crystal	space group	case	functional	remark	result
O vacancy with 2 added H atoms near the amorphous Al2O3/amorphous InGaZn4O7 interface	-	6.4 Å from interface 1 on the amorphous InGaZn4O7 side	HSE	one site in one model; a lower structure may be missing; the passivant doesn't stay bonded at the defect; includes a wider rearrangement of the stack; not checked against measurements	dissociation energy into 2 separate interstitial H atoms 6.9 Å into amorphous InGaZn4O7 (positive if bound), Fermi level at the valence band maximum of amorphous InGaZn4O7 -0.46 eV; interstitial-H binding energy (positive if bound) relative to 2 separate H_i 6.9 Å into amorphous InGaZn4O7, Fermi energy at the a-InGaZn4O7 gap center -0.46 eV
N vacancy in a stack of amorphous Ta2O5 sandwiched between TiN(001) electrodes	-	topmost electrode plane facing the oxide at interface 1, 1 Ta + 5 Ti ligands, N_s = 8.6×10¹³ cm⁻²	HSE	one site in one model; not checked against measurements	defect formation energy at the electrode Fermi level, referenced to N2 molecules 3.16 eV
a-InGaZnO4 model prepared by cooling at 3 K/ps	-	O atom (neighbours Zn at 1.97 Å (which has 4 O), In at 2.17 Å (6 O), Zn at 2.22 Å (5 O), In at 2.26 Å (6 O); 2.48 Å from the defect) with the most spin in its sphere at interstitial H (charge 0; as H on metal; nearest metals Zn at 1.7 Å, Zn at 1.8 Å, Ga at 2.9 Å, Zn at 3.4 Å and Zn at 3.5 Å)	r²SCAN	a learned potential made the glass; this form is never the stable one in HSE06	A_iso(¹⁷O) -35.0 MHz; ¹⁷O hyperfine principal value (smallest in magnitude) -1.0 MHz; intermediate-magnitude principal value of the ¹⁷O hyperfine tensor -1.0 MHz; ¹⁷O HFC tensor principal value of greatest magnitude -104 MHz
a-HfO2 (6.7 OH/nm²) after dissociative adsorption of MoOCl4 into MoOCl3* and Cl*	-	reaction MoOCl3* + H2 → MoHOCl2* + HCl, A = 1.19 nm², P = 10 Pa	transition-state theory on HSE06-D3(BJ)//r2SCAN+rVV10	not checked against measurements; one patch of a glass that a learned potential made; other bonds change too; the precursor's own reaction is doubtful; the reference surface relaxed to a lower form	E_A (Arrhenius) for volatile product desorption at 250 °C 0.25 eV; base-10 logarithm of the product desorption rate constant in s⁻¹ at 250 °C 12.7
Si	Fd-3m, cubic	O on an interstitial site at the Shockley partial with a 30° angle between Burgers vector and dislocation line, Burgers vector 1/6⟨112⟩, line along ⟨110⟩, glide plane (111), core structure: glide set, with its core atoms paired along the line, one defect per 15.4 Å of line	r²SCAN	this method missed its lab check; may be wrong, to judge by measurements	defect–dislocation interaction energy at defect charge q = 0, with attraction counted as positive 0.92 eV
α-cristobalite SiO2(101) with 4.9 single silanols per nm²	-	band of the skeletal bend at CH bonded to two C and Ru (mixed with the bend of CH bonded to two C and Ru; skeletal bend at Ru bonded to five C and two O; the higher in wavenumber of 2 such; one mode per cell) at the reacting site after the step O-H* + RuCp2 → O-Ru(C5H5)* + CpH, 1.6 nm² cell	GGA-PBEsol	such values missed their lab check in r2SCAN+rVV10; the product may have lower forms	harmonic frequency 795 1/cm
Si–N acid hydrolysis with H3O⁺(aq) at Si(OH)2-NH in cyclo-Si(OH)2NH(SiH2NH)3 (Si3N4 cluster model)	-	3 extra explicit H2O, [etchant] = 1 M, associative pathway	ωB97M-V/C-PCM//B3LYP-D4	this method missed its lab check	complexation free energy at 25 °C (reactant complex minus separated reactants) 10.4 kJ/mol; Gibbs free energy of the first transition state (Si-O bond formation) relative to the separated reactants at 25 °C 38.6 kJ/mol; Gibbs free energy of the first intermediate (adduct) relative to the separated reactants at 25 °C 37.7 kJ/mol; ΔG(IM2) relative to isolated reactants (adduct, T = 25 °C) 37.4 kJ/mol; relative Gibbs energy of the post-reaction complex (25 °C, separated reactants as zero) -39.5 kJ/mol
one potassium atom on an unsupported 1T-TiS2 monolayer with two sulfur vacancies, one on each side, at the closest possible distance	-	-	RPBE on r2SCAN+rVV10 geometries	the same calculation in r2SCAN+rVV10 missed its lab check; the empty opening is metastable	transition-state energy for penetration relative to the free atom -0.04 eV; energy change from an adatom on the pristine sheet to the transition state for crossing the sheet 2.85 eV
TiO2 in its rutile form	-	I-4 film in (001) orientation, epitaxial strain η = +2%, ideal rutile axes labeled so that a ≤ b	LDA	the same calculation in r2SCAN+rVV10 missed its lab check; its symmetry isn't settled; r2SCAN+rVV10 missed a lab check of how strain shifts anatase's soft mode; undoped rutile TiO2 comes out much too soft	wavenumber of the soft transverse optical phonon polarised along a 108 1/cm; soft-mode frequency along the b axis 108 1/cm; soft TO mode frequency for E ∥ c 110 1/cm; soft-mode fraction of the ionic dielectric tensor component ε_ion,aa 0.31; soft-mode fraction of the ionic dielectric tensor component ε_ion,bb 0.31; relative contribution of the soft mode to the lattice dielectric constant along c 0.99
Al3Sc	-	open step edge parallel to [11-2] between (111) terraces, L12 structure, unreconstructed, one layer high, from the vicinal (243) surface with terraces 8.6 Å wide, lowest-energy edge termination in PBEsol at midway chemical potentials, whose least coordinated atom is Sc with 6 neighbours, with 0.33 more Sc atoms per period than the crystal and its terraces would have, mean over the Al atoms with 8 neighbours within 3.46 Å	GGA-PBEsol	-	displacement u_⊥ from the bulk lattice site (normal to the vicinal plane, positive outwards) 0.05 angstrom; mean bond strain with respect to the bulk crystal 0.1 %
interstitial hydrogen in amorphous Ga2O3	-	180-atom supercell, sample 1, E_F at the CBM, referenced to ½H2	r²SCAN	a learned potential made the glass; not checked against measurements	formation energy at the most stable site in charge state +1 -0.37 eV; E_form at the most stable site (q = -1, hydride only for q = -1) 0.50 eV; formation energy of a hydroxyl with two nearby trapped electrons at the most stable site in charge state -1 0.31 eV
Ru (0001), bare	-	reaction Ru(EtCp)2 → C14H17Ru* + H* (by C-H scission; Ru(EtCp)2 = bis(ethylcyclopentadienyl)ruthenium) at a full inhibitor layer of pivalic acid (bound by tBuCOOH → C5H9O2* + ½ H2; 3.8 per nm²), less one molecule per cell,, A = 1.57 nm², P = 10 Pa	transition-state theory on optB88-vdW//r2SCAN+rVV10	not checked against measurements; a higher saddle may lie on the way; an unconfirmed saddle; assumes that the H is carried off; the inhibitors move aside, over an unknown barrier; with estimated vibrations	log10 of the net rate per site in s⁻¹ at 150 °C, ignoring competing reactions -2.4; log10 of the net rate per site in s⁻¹ at 250 °C, ignoring competing reactions -2.3; log10 of the net rate per site in s⁻¹ at 350 °C, ignoring competing reactions -2.1
missing oxygen atom in amorphous Ga-Zn oxide with an Ga-to-Zn atomic ratio of 1:2	-	28 potential electron traps sampled, Fermi level at the conduction band bottom	HISS	a learned potential made the glass; not checked against measurements	percentage of sites whose stable charge state is 0 100 %
amorphous In-Ga-Zn oxide (In:Ga:Zn = 1:4:1)	-	O atom (bonded to 1 In, 1 Ga and 1 Zn; 2.90 Å from the defect) at an O vacancy holding one H (charge +1; as H on metal; the missing O was bonded to 3 Ga; nearest metals Ga at 1.8 Å, Ga at 2.3 Å, Ga at 2.8 Å, Ga at 3.0 Å and Ga at 3.1 Å)	r²SCAN	not checked against measurements; a learned potential made the glass; without the cell's charged background, about 0.2 eV higher per unit of positive charge; with the core hole its sign may differ	ΔE_B(O 1s, initial state) with respect to the pristine-film O average -0.23 eV; change in the atom's initial-state O 1s binding energy on introducing the defect 0.08 eV
Cu (111), bare	-	reaction CoCp2 → C10H9Co* + H* (by C-H scission; CoCp2 = bis(cyclopentadienyl)cobalt), 0.88 nm² supercell	r2SCAN+rVV10	-	transition-state Bader charge of the reacting Cu atom 0.16 e; transition-state Bader charge of the reacting C atom -0.22 e; transition-state Bader charge of the reacting H atom -0.07 e
one Co atom on free-standing pristine monolayer 1H-WSe2, at 2% biaxial tension	-	-	RPBE on r2SCAN+rVV10 geometries	not checked against measurements	through-plane migration barrier across the sheet from the deepest site 0.73 eV
InP	F-43m, cubic	CTB on (111), rotational twin, in-plane biaxial tension, ε = +2%, periodic array with 34 Å spacing	r²SCAN	not checked against measurements	calculated band gap of the unfaulted crystal 0.733 eV
CF3COOH on clean Co(0001)	-	adsorbed without dissociation, 1.19/nm²	rev-vdW-DF2	-	shortest adsorbate–surface C–Co distance 1.94 angstrom
aqueous cleavage of the Si-O bond of SiF2-O in the ring SiF2O(SiH2O)4 (a cluster model of SiO2) by OH⁻	-	3 extra explicit H2O, [etchant] = 1 M, associative pathway	LC-ωPBE-D3(BJ)/SMD//B3LYP-D4	this method missed its lab check; no saddle was found, so a constrained structure stands in for it	ΔG_TS1 referenced to the separate reactants (Si–O bond making and H transfer, T = 25 °C) 41.4 kJ/mol
solid Y(C5HMe4)3 (C5HMe4 has SMILES Cc1c(C)c(C)[cH-]c1C)	-	crystalline molecular solid, R-3 symmetry, primitive-cell Z = 2	rev-vdW-DF2	this method missed its lab check on differences between like compounds	ΔE_ZPE (gas minus crystal) -3.5 kJ/mol
(3 NH2 + 1 NH3) per 4 top Al atoms on AlN(0001)	-	reaction N-H* + MoOCl4 → N-MoOCl3* + HCl, A = 1.00 nm², P = 10 Pa	transition-state theory on HSE06-D3(BJ)//r2SCAN+rVV10	r2SCAN+rVV10 missed its lab check on sticking probabilities; other bonds change too; the polar slab has an unscreened field	log10 γ (γ = reaction probability per collision) at 250 °C -4.5
the reaction Al(CH3)ClF* → Al(CH3)F* + Cl* on Al-terminated γ-TiAl(110)	-	-	optB88-vdW//rev-vdW-DF2	this method puts whole depositions too far uphill	ΔE_r (each adsorbed species calculated separately) 0.24 eV
Al(CH3)2Cl* + TaCl5* → Al(CH3)2Cl2* + TaCl4* step on the (110) surface of Al3Ta with Al termination	-	-	RPBE//rev-vdW-DF2	further bonds break past the saddle	activation energy relative to the separately adsorbed reactants 0.82 eV
hexagonal Pd2As	-	r2SCAN-optimized geometry	r2SCAN with spin–orbit coupling + Boltzmann transport with a constant relaxation time	the same calculation in r2SCAN missed its lab check on Hall coefficients for a constant mean free path	295 K ordinary Hall coeff. (low field, B along a, − for electrons, + for holes) 0.672 ×10⁻¹⁰ m³/C; ordinary Hall coefficient R_0 in the low-field limit (T = 295 K, H ∥ c, negative for electrons) 0.788 ×10⁻¹⁰ m³/C; ordinary ⟨R_H⟩ (295 K, B → 0, orientation average) 0.711 ×10⁻¹⁰ m³/C